DFT results

- triclinic NbSbSe4 (#2): r2SCAN+rVV10 volume 25.7 Å³ per atom
- monoclinic AlLa2Se5 (#14): r2SCAN+rVV10 heat of formation -1.78 eV/atom
- hexagonal In2TeSe (#187): HSE06, with r2SCAN's spin-orbit correction theoretical absorber band gap in the cell 0.61 eV
- orthorhombic Y4B3 (#51): DFT (r2SCAN) (remark: the magnetic order is undecided) net magnetic moment μ 0.25 μB per atom
- orthorhombic Gd2Ca2O5 (#63): DFT (r2SCAN) density 6.10 g/cm3, energy relative to competing phases 57 meV atom⁻¹, cohesive energy Ec 6.38 eV/atom
- Sr4SnRuO8 (P4/mmm): DFT (r2SCAN) bulk modulus K 134 GPa
- hexagonal Ti3AlN5 (#194): DFT (r2SCAN) volume 10.9 Å³ per atom
- rhombohedral In3NiO6 (#146): r2SCAN+U net magnetic moment μ 0.10 μB per atom